Computed values

Q: What does r2SCAN-D4//ωB97X-D3(BJ) give for the protolysis reaction IrCl₃(g) + CH₃CH(CH₃)OH(g) → Ir(CH₃CH(CH₃)O)Cl₂(g) + HCl(g) (remark: the same calculation in ωB97M-V missed its lab check on transition metals' reaction enthalpies; strong spin-orbit coupling is left out)?
A: The reaction enthalpy at 298 K is 16.4 kJ/mol.

Q: What does LAK on r2SCAN geometries give for an O atom (bonded to 5 Zn at 1.93 to 2.16 Å) in indium zinc oxide (amorphous, 1 In per 2 Zn) (sample 4, generated by quenching, no defect introduced) (remark: such values missed their lab check; a learned potential made the glass)?
A: The quadrupole coupling C_Q of ¹⁷O is 2.84 MHz.

Task: estimate the rev-vdW-DF2 result for CHNCH adsorbed on Pt(111).
Answer: net Bader charge on the adsorbate -0.03 e, work function change on adsorption (one adsorbate per 1.29 nm²) -0.24 eV and highest harmonic wavenumber of the adsorbate 3026 cm-1

Q: What does LAK on r2SCAN geometries give for a Zn atom (with a share of the trapped electrons; neighbours O at 1.91, 1.96 and 2.37 Å; nearest metal Zn at 2.43 Å; 1.7 Å from the defect) at an O vacancy (charge 0; the missing O was bonded to 4 Zn; nearest metals Zn at 1.6 Å, Zn at 1.7 Å, Zn at 1.8 Å, Zn at 2.5 Å and In at 3.0 Å) in indium zinc oxide (amorphous, 1 In per 5 Zn) (remark: such values missed their lab check; a learned potential made the glass; it may ionize in a larger cell)?
A: The quadrupole coupling C_Q of ⁶⁷Zn is 33.8 MHz and the field-gradient asymmetry η is 0.33.

Q: What does LAK on r2SCAN geometries give for an O atom (bonded to 3 Ga at 1.86 to 1.90 Å) (the 4th highest in coupling of 4 such) in a-Ga₂O₃ (sample 7, generated by quenching, no defect introduced) (remark: such values missed their lab check; a learned potential made the glass)?
A: The quadrupole coupling C_Q of ¹⁷O is 5.05 MHz.

Task: estimate the HSE06 ΔSCF on r2SCAN+rVV10 geometries result for a Zr atom (bonded to 4 N, and to 2 Si of the surface) of intact adsorbed Zr(NEtMe)4 on adsorbate-free Si(100) with buckled Si-Si dimers in a p(2×2) arrangement (surface coverage 0.42 nm⁻²) (remark: not checked against measurements; partly dissociated, with a bond stretched by over 18%; less sure, as electrons probably drifted into a level that the hole pulls down; less sure for a transition metal in a compound).
Answer: core-level Zr 3d5/2 binding-energy shift (relative to Zr bonded to 4 N in gaseous Zr(NEtMe)4) 0.74 eV

Task: estimate the r2SCAN meta-GGA result for an O atom (bonded to 3 Ga; 2.92 Å from the defect) at an O vacancy holding two H (charge +2; as one H on metal and a hydroxyl; the missing O was bonded to 2 In and 2 Ga; nearest metals Ga at 1.9 Å, Ga at 2.4 Å, In at 2.5 Å, In at 3.0 Å and In at 3.4 Å) in amorphous indium gallium zinc oxide with an atomic ratio of In:Ga:Zn = 2:3:1 (remark: not checked against measurements; a learned potential made the glass; without the cell's charged background, about 0.2 eV higher per unit of positive charge; with the core hole its sign may differ).
Answer: initial-state O 1s binding-energy shift (relative to its element's mean in the defect-free film) 0.87 eV and initial-state O 1s binding-energy shift (relative to the same atom without the defect) 0.34 eV

Q: What does PBEsol ΔSCF on r2SCAN+rVV10 geometries give for an N atom (bonded to 2 C and Hf, and to W of the surface; one of 3 alike) of intact adsorbed Hf(NEtMe)4 on adsorbate-free W(110) (surface coverage 0.67 nm⁻²) (remark: not checked against measurements)?
A: The core-level N 1s binding-energy shift (relative to N bonded to 2 C and Hf in gaseous Hf(NEtMe)4, after adding the adsorbate-free surface's work function) is 0.79 eV.